Relaxed structures from a DFT study of SiOC(CH3)(CHC(CH3)(O)) adsorbed on Ir(100)

They can include metastable forms and reference structures, such as a clean host or a free molecule. Learned potentials proposed many of the starting structures, and made any amorphous part.

A slab (C5H7Ir80O2Si), relaxed in rev-vdW-DF2 with the first 48 atoms held:
95
Lattice="10.9144 0 0 0 10.9144 0 0 0 27.5" pbc="T T F"
Ir 0 0 6
Ir 2.729 0 6
Ir 5.457 0 6
Ir 8.186 0 6
Ir 0 2.729 6
Ir 2.729 2.729 6
Ir 5.457 2.729 6
Ir 8.186 2.729 6
Ir 0 5.457 6
Ir 2.729 5.457 6
Ir 5.457 5.457 6
Ir 8.186 5.457 6
Ir 0 8.186 6
Ir 2.729 8.186 6
Ir 5.457 8.186 6
Ir 8.186 8.186 6
Ir 1.364 1.364 7.929
Ir 4.093 1.364 7.929
Ir 6.822 1.364 7.929
Ir 9.55 1.364 7.929
Ir 1.364 4.093 7.929
Ir 4.093 4.093 7.929
Ir 6.822 4.093 7.929
Ir 9.55 4.093 7.929
Ir 1.364 6.822 7.929
Ir 4.093 6.822 7.929
Ir 6.822 6.822 7.929
Ir 9.55 6.822 7.929
Ir 1.364 9.55 7.929
Ir 4.093 9.55 7.929
Ir 6.822 9.55 7.929
Ir 9.55 9.55 7.929
Ir 0 0 9.859
Ir 2.729 0 9.859
Ir 5.457 0 9.859
Ir 8.186 0 9.859
Ir 0 2.729 9.859
Ir 2.729 2.729 9.859
Ir 5.457 2.729 9.859
Ir 8.186 2.729 9.859
Ir 0 5.457 9.859
Ir 2.729 5.457 9.859
Ir 5.457 5.457 9.859
Ir 8.186 5.457 9.859
Ir 0 8.186 9.859
Ir 2.729 8.186 9.859
Ir 5.457 8.186 9.859
Ir 8.186 8.186 9.859
Ir 1.36 1.371 11.81
Ir 4.082 1.354 11.84
Ir 6.822 1.376 11.799
Ir 9.544 1.369 11.815
Ir 1.366 4.094 11.811
Ir 4.096 4.085 11.812
Ir 6.816 4.093 11.813
Ir 9.544 4.103 11.804
Ir 1.335 6.822 11.821
Ir 4.096 6.816 11.809
Ir 6.838 6.808 11.798
Ir 1.375 9.549 11.825
Ir 4.094 9.558 11.828
Ir 6.817 9.553 11.816
Ir 9.546 9.551 11.819
Ir 9.568 6.844 11.851
Ir 8.173 0.009 13.629
Ir 2.722 2.748 13.635
Ir 5.461 2.735 13.639
Ir 8.186 2.731 13.635
Ir 10.905 2.739 13.631
Ir 2.728 5.445 13.63
Ir 5.462 5.443 13.635
Ir 10.913 5.432 13.647
Ir 8.187 5.453 13.637
Ir 8.175 8.183 13.64
Ir 5.494 0.039 13.701
Ir 10.894 0.006 13.653
Ir 2.744 8.127 13.654
Ir 5.508 8.137 13.692
Ir 0.013 8.19 13.732
Ir 2.661 0.046 13.841
Si 4.136 9.514 15.018
O 0.375 8.897 15.62
C 0.337 10.26 15.644
C 1.784 0.065 15.783
H 1.512 1.096 16.061
H 9.216 10.395 16.318
C 10.206 10.765 16.629
H 10.176 0.948 16.663
O 3.598 9.67 16.702
C 2.561 10.418 16.887
H 10.406 10.364 17.638
C 2.166 10.605 18.308
H 1.557 0.59 18.447
H 1.563 9.73 18.612
H 3.056 10.629 18.95

A slab (C5H7Ir80O2Si), relaxed in rev-vdW-DF2 with the first 48 atoms held:
95
Lattice="10.9144 0 0 0 10.9144 0 0 0 27.5" pbc="T T F"
Ir 0 0 6
Ir 2.729 0 6
Ir 5.457 0 6
Ir 8.186 0 6
Ir 0 2.729 6
Ir 2.729 2.729 6
Ir 5.457 2.729 6
Ir 8.186 2.729 6
Ir 0 5.457 6
Ir 2.729 5.457 6
Ir 5.457 5.457 6
Ir 8.186 5.457 6
Ir 0 8.186 6
Ir 2.729 8.186 6
Ir 5.457 8.186 6
Ir 8.186 8.186 6
Ir 1.364 1.364 7.929
Ir 4.093 1.364 7.929
Ir 6.822 1.364 7.929
Ir 9.55 1.364 7.929
Ir 1.364 4.093 7.929
Ir 4.093 4.093 7.929
Ir 6.822 4.093 7.929
Ir 9.55 4.093 7.929
Ir 1.364 6.822 7.929
Ir 4.093 6.822 7.929
Ir 6.822 6.822 7.929
Ir 9.55 6.822 7.929
Ir 1.364 9.55 7.929
Ir 4.093 9.55 7.929
Ir 6.822 9.55 7.929
Ir 9.55 9.55 7.929
Ir 0 0 9.859
Ir 2.729 0 9.859
Ir 5.457 0 9.859
Ir 8.186 0 9.859
Ir 0 2.729 9.859
Ir 2.729 2.729 9.859
Ir 5.457 2.729 9.859
Ir 8.186 2.729 9.859
Ir 0 5.457 9.859
Ir 2.729 5.457 9.859
Ir 5.457 5.457 9.859
Ir 8.186 5.457 9.859
Ir 0 8.186 9.859
Ir 2.729 8.186 9.859
Ir 5.457 8.186 9.859
Ir 8.186 8.186 9.859
Ir 1.359 1.368 11.803
Ir 4.106 1.359 11.83
Ir 6.817 1.359 11.82
Ir 9.539 1.372 11.82
Ir 1.356 4.102 11.81
Ir 4.086 4.098 11.801
Ir 6.824 4.088 11.82
Ir 9.553 4.101 11.812
Ir 1.386 6.844 11.843
Ir 4.096 6.816 11.822
Ir 6.814 6.825 11.826
Ir 9.553 6.818 11.813
Ir 4.077 9.543 11.806
Ir 9.558 9.543 11.795
Ir 1.367 9.552 11.818
Ir 6.81 9.551 11.824
Ir 2.669 0.05 13.631
Ir 10.894 0.003 13.628
Ir 0.007 2.734 13.637
Ir 2.718 2.75 13.624
Ir 5.456 5.438 13.634
Ir 0.001 5.46 13.64
Ir 2.733 5.45 13.639
Ir 8.192 5.463 13.641
Ir 8.209 8.184 13.632
Ir 10.904 8.194 13.642
Ir 5.43 2.737 13.694
Ir 8.201 2.744 13.693
Ir 5.524 8.147 13.668
Ir 2.697 8.201 13.719
Ir 8.194 10.897 13.67
Ir 5.381 10.845 13.807
Si 6.809 1.368 15.11
O 4.244 8.574 15.258
C 4.711 9.884 15.662
H 2.691 10.826 15.694
C 3.595 10.646 16.351
C 5.868 9.659 16.586
H 3.942 0.71 16.703
O 6.684 0.999 16.739
H 6.007 8.62 16.898
C 6.716 10.576 17.101
H 3.208 10.047 17.196
H 8.791 10.474 17.569
C 7.821 10.263 18.05
H 7.796 9.211 18.357
H 7.753 10.904 18.942

A slab (C5H7Ir80O2Si), relaxed in rev-vdW-DF2 with the first 48 atoms held:
95
Lattice="10.9144 0 0 0 10.9144 0 0 0 27.5" pbc="T T F"
Ir 0 0 6
Ir 2.729 0 6
Ir 5.457 0 6
Ir 8.186 0 6
Ir 0 2.729 6
Ir 2.729 2.729 6
Ir 5.457 2.729 6
Ir 8.186 2.729 6
Ir 0 5.457 6
Ir 2.729 5.457 6
Ir 5.457 5.457 6
Ir 8.186 5.457 6
Ir 0 8.186 6
Ir 2.729 8.186 6
Ir 5.457 8.186 6
Ir 8.186 8.186 6
Ir 1.364 1.364 7.929
Ir 4.093 1.364 7.929
Ir 6.822 1.364 7.929
Ir 9.55 1.364 7.929
Ir 1.364 4.093 7.929
Ir 4.093 4.093 7.929
Ir 6.822 4.093 7.929
Ir 9.55 4.093 7.929
Ir 1.364 6.822 7.929
Ir 4.093 6.822 7.929
Ir 6.822 6.822 7.929
Ir 9.55 6.822 7.929
Ir 1.364 9.55 7.929
Ir 4.093 9.55 7.929
Ir 6.822 9.55 7.929
Ir 9.55 9.55 7.929
Ir 0 0 9.859
Ir 2.729 0 9.859
Ir 5.457 0 9.859
Ir 8.186 0 9.859
Ir 0 2.729 9.859
Ir 2.729 2.729 9.859
Ir 5.457 2.729 9.859
Ir 8.186 2.729 9.859
Ir 0 5.457 9.859
Ir 2.729 5.457 9.859
Ir 5.457 5.457 9.859
Ir 8.186 5.457 9.859
Ir 0 8.186 9.859
Ir 2.729 8.186 9.859
Ir 5.457 8.186 9.859
Ir 8.186 8.186 9.859
Ir 1.359 1.364 11.818
Ir 4.09 1.362 11.829
Ir 6.837 1.378 11.794
Ir 9.553 1.362 11.817
Ir 1.364 4.089 11.81
Ir 4.095 4.101 11.811
Ir 6.817 4.096 11.815
Ir 9.543 4.095 11.8
Ir 1.353 6.807 11.8
Ir 6.828 6.808 11.791
Ir 9.562 6.831 11.823
Ir 1.375 9.545 11.827
Ir 9.554 9.55 11.811
Ir 4.088 9.56 11.838
Ir 6.822 9.552 11.812
Ir 4.069 6.848 11.852
Ir 8.194 0.007 13.632
Ir 5.468 2.74 13.635
Ir 8.193 2.729 13.633
Ir 10.908 2.729 13.636
Ir 2.726 2.762 13.629
Ir 2.717 5.448 13.636
Ir 5.463 5.445 13.638
Ir 10.905 5.431 13.633
Ir 8.186 5.451 13.634
Ir 8.182 8.177 13.628
Ir 5.523 0.052 13.689
Ir 5.522 8.136 13.695
Ir 10.843 8.148 13.679
Ir 0.011 10.882 13.688
Ir 2.725 0.109 13.816
Ir 2.719 8.149 13.771
Si 4.204 9.536 15.013
O 1.099 8.683 15.331
C 0.702 10.029 15.539
C 1.904 0.092 15.795
H 1.439 1.053 16.059
H 9.69 9.456 16.333
C 10.557 10.06 16.634
O 3.762 9.775 16.708
H 10.216 0.175 16.813
C 2.793 10.618 16.879
H 0.05 9.637 17.57
C 2.658 0.285 18.237
H 3.102 1.298 18.206
H 1.604 0.41 18.516
H 3.201 10.606 18.981

A slab (C5H7Ir80O2Si), relaxed in rev-vdW-DF2 with the first 48 atoms held:
95
Lattice="10.9144 0 0 0 10.9144 0 0 0 27.5" pbc="T T F"
Ir 0 0 6
Ir 2.729 0 6
Ir 5.457 0 6
Ir 8.186 0 6
Ir 0 2.729 6
Ir 2.729 2.729 6
Ir 5.457 2.729 6
Ir 8.186 2.729 6
Ir 0 5.457 6
Ir 2.729 5.457 6
Ir 5.457 5.457 6
Ir 8.186 5.457 6
Ir 0 8.186 6
Ir 2.729 8.186 6
Ir 5.457 8.186 6
Ir 8.186 8.186 6
Ir 1.364 1.364 7.929
Ir 4.093 1.364 7.929
Ir 6.822 1.364 7.929
Ir 9.55 1.364 7.929
Ir 1.364 4.093 7.929
Ir 4.093 4.093 7.929
Ir 6.822 4.093 7.929
Ir 9.55 4.093 7.929
Ir 1.364 6.822 7.929
Ir 4.093 6.822 7.929
Ir 6.822 6.822 7.929
Ir 9.55 6.822 7.929
Ir 1.364 9.55 7.929
Ir 4.093 9.55 7.929
Ir 6.822 9.55 7.929
Ir 9.55 9.55 7.929
Ir 0 0 9.859
Ir 2.729 0 9.859
Ir 5.457 0 9.859
Ir 8.186 0 9.859
Ir 0 2.729 9.859
Ir 2.729 2.729 9.859
Ir 5.457 2.729 9.859
Ir 8.186 2.729 9.859
Ir 0 5.457 9.859
Ir 2.729 5.457 9.859
Ir 5.457 5.457 9.859
Ir 8.186 5.457 9.859
Ir 0 8.186 9.859
Ir 2.729 8.186 9.859
Ir 5.457 8.186 9.859
Ir 8.186 8.186 9.859
Ir 1.36 1.358 11.819
Ir 4.103 1.38 11.794
Ir 6.828 1.366 11.813
Ir 9.549 1.367 11.809
Ir 1.366 4.085 11.805
Ir 4.113 4.103 11.841
Ir 6.807 4.11 11.842
Ir 9.545 4.084 11.806
Ir 1.365 6.834 11.825
Ir 4.099 6.807 11.796
Ir 6.82 6.824 11.828
Ir 9.543 6.816 11.795
Ir 6.822 9.549 11.826
Ir 1.367 9.552 11.83
Ir 4.089 9.551 11.825
Ir 9.557 9.557 11.821
Ir 5.462 0.011 13.636
Ir 8.173 0.002 13.64
Ir 2.732 2.725 13.634
Ir 5.46 2.701 13.647
Ir 8.187 2.727 13.638
Ir 10.912 2.744 13.637
Ir 2.693 5.43 13.618
Ir 10.906 5.447 13.629
Ir 8.219 5.457 13.636
Ir 8.193 8.181 13.635
Ir 2.761 0.043 13.686
Ir 10.879 0.038 13.71
Ir 5.458 5.442 13.734
Ir 5.445 8.18 13.676
Ir 10.879 8.157 13.691
Ir 2.776 8.14 13.767
Si 1.362 9.564 15.041
O 5.357 6.094 15.637
C 5.014 7.428 15.667
C 3.468 7.628 15.701
H 3.048 6.575 15.755
H 6.921 8.152 16.353
C 5.867 8.2 16.662
O 1.859 9.138 16.691
H 5.566 9.258 16.707
C 2.839 8.295 16.837
H 5.795 7.748 17.666
H 3.772 7.056 18.327
C 3.169 7.967 18.251
H 3.724 8.803 18.709
H 2.234 7.852 18.818

A slab (C5H7Ir80O2Si), relaxed in rev-vdW-DF2 with the first 48 atoms held:
95
Lattice="10.9144 0 0 0 10.9144 0 0 0 27.5" pbc="T T F"
Ir 0 0 6
Ir 2.729 0 6
Ir 5.457 0 6
Ir 8.186 0 6
Ir 0 2.729 6
Ir 2.729 2.729 6
Ir 5.457 2.729 6
Ir 8.186 2.729 6
Ir 0 5.457 6
Ir 2.729 5.457 6
Ir 5.457 5.457 6
Ir 8.186 5.457 6
Ir 0 8.186 6
Ir 2.729 8.186 6
Ir 5.457 8.186 6
Ir 8.186 8.186 6
Ir 1.364 1.364 7.929
Ir 4.093 1.364 7.929
Ir 6.822 1.364 7.929
Ir 9.55 1.364 7.929
Ir 1.364 4.093 7.929
Ir 4.093 4.093 7.929
Ir 6.822 4.093 7.929
Ir 9.55 4.093 7.929
Ir 1.364 6.822 7.929
Ir 4.093 6.822 7.929
Ir 6.822 6.822 7.929
Ir 9.55 6.822 7.929
Ir 1.364 9.55 7.929
Ir 4.093 9.55 7.929
Ir 6.822 9.55 7.929
Ir 9.55 9.55 7.929
Ir 0 0 9.859
Ir 2.729 0 9.859
Ir 5.457 0 9.859
Ir 8.186 0 9.859
Ir 0 2.729 9.859
Ir 2.729 2.729 9.859
Ir 5.457 2.729 9.859
Ir 8.186 2.729 9.859
Ir 0 5.457 9.859
Ir 2.729 5.457 9.859
Ir 5.457 5.457 9.859
Ir 8.186 5.457 9.859
Ir 0 8.186 9.859
Ir 2.729 8.186 9.859
Ir 5.457 8.186 9.859
Ir 8.186 8.186 9.859
Ir 1.359 1.365 11.819
Ir 4.105 1.375 11.804
Ir 6.827 1.358 11.815
Ir 9.541 1.37 11.808
Ir 1.375 4.101 11.838
Ir 4.087 4.097 11.834
Ir 6.823 4.09 11.809
Ir 9.555 4.089 11.815
Ir 1.381 6.808 11.846
Ir 4.098 6.801 11.822
Ir 6.823 6.827 11.814
Ir 9.546 6.814 11.804
Ir 1.361 9.55 11.813
Ir 4.095 9.551 11.82
Ir 6.825 9.554 11.818
Ir 9.549 9.555 11.822
Ir 5.465 0.004 13.64
Ir 8.177 0.004 13.641
Ir 2.733 2.706 13.633
Ir 5.461 2.728 13.637
Ir 8.184 2.73 13.639
Ir 10.907 2.736 13.642
Ir 5.493 5.457 13.63
Ir 8.191 5.456 13.633
Ir 10.89 5.453 13.642
Ir 5.465 8.181 13.637
Ir 8.181 8.182 13.639
Ir 2.752 0.022 13.68
Ir 10.885 0.028 13.699
Ir 2.712 5.445 13.746
Ir 2.748 8.198 13.662
Ir 10.897 8.171 13.676
Si 1.341 9.579 15.095
O 3.227 5.215 15.793
H 1.491 7.012 15.962
C 2.301 7.163 16.683
C 3.187 6.047 16.756
O 1.562 9.38 16.778
C 2.409 8.419 17.223
H 4.123 9.6 17.571
H 5.071 6.28 17.716
H 4.354 4.667 17.872
C 4.124 5.739 17.885
C 3.436 8.959 18.152
H 4.017 8.187 18.66
H 3.718 6.032 18.86
H 2.948 9.607 18.894
